Calculated properties

HSE06 gives Ba2 H2 Se1 (I4/mmm) a ΔH_f of -1.22 eV/atom.

r2SCAN gives Cd1 Sn3 Sr2 (Cm) a ΔH_f of -0.54 eV/atom.

r2SCAN predicts that C1 N1 Nb1 Ti1 (R3m) has a ΔH_f of -1.25 eV/atom.

RPA@r²SCAN gives Ag1 Cu1 Sn1 (I4mm) (remark: doubtful: it includes the strain energy of another functional's geometry) a ΔH_f of 0.08 eV/atom.

r2SCAN predicts that B1 Br1 O3 Pb2 (P321) has a ΔH_f of -1.82 eV/atom.

PBEsol predicts that Mo1 O4 Zn1 (P2₁/c) has a ΔH_f of -1.82 eV/atom. Experimentally, Mo1 O4 Zn1 (P-1) has a formation enthalpy of -1139.7 kJ/mol.

MACE-MPA-0 (machine-learned potential) gives Rb2MgCl2Br2 (I4/mmm) a ΔH_f of -1.94 eV/atom.

BEEF-vdW predicts that Ca3 Pb1 Pd6 Sn2 (C2/m) (remark: doubtful: it includes the strain energy of another functional's geometry) has a ΔH_f of -0.61 eV/atom.

RPA@r²SCAN gives Ag2 Cd1 S4 Ti1 (I-4) a ΔH_f of -0.78 eV/atom.

SevenNet-l3i5 (machine-learned potential) gives La3BiO6 (R-3) a ΔH_f of -2.89 eV/atom.

PBEsol gives Au1 La1 Mg1 Sb2 (P3m1) a ΔH_f of -0.69 eV/atom.

HSE06 predicts that Cl4 I2 In2 K1 Y1 (P1) has a ΔH_f of -1.61 eV/atom.

r2SCAN predicts that Ag2Sb (Fm-3m) has a ΔH_f of 0.12 eV/atom.

PET-OMat-S (machine-learned potential) gives N2 Ta3 V1 (P3m1) a ΔH_f of -0.85 eV/atom.

LDA predicts that ordered K₀.₇₅Rb₀.₂₅F (Cmmm) (remark: doubtful: it includes the strain energy of another functional's geometry) has a ΔH_f of -2.87 eV/atom.

PBEsol gives ordered InP₀.₈Sb₀.₂ (R3m) a ΔH_f of -0.15 eV/atom.

r2SCAN gives HfNiC (P-62m) a ΔH_f of -0.40 eV/atom.

OFR2 gives Al2 Co1 Ni1 (P4/mmm) a ΔH_f of -0.63 eV/atom.

MACE-MPA-0 (machine-learned potential) gives Bi1 Ga2 Sb1 (I-42d) a ΔH_f of -0.08 eV/atom.

rev-vdW-DF2 gives Pt3 Ta1 (Pm-3m) a ΔH_f of -0.54 eV/atom.

RPA@r²SCAN predicts that ordered Ta₀.₇₅Nb₀.₂₅ (Fm-3m) has a ΔH_f of -0.01 eV/atom.

r2SCAN gives ordered Ga₁.₅Al₀.₅AsBi (P3m1) a ΔH_f of -0.20 eV/atom.

r2SCAN gives Au2 Hg1 Te2 (Pmmn) a ΔH_f of 0.01 eV/atom.

r²SCAN+SOC gives Zr2V3Al (R-3m) a ΔH_f of -0.12 eV/atom.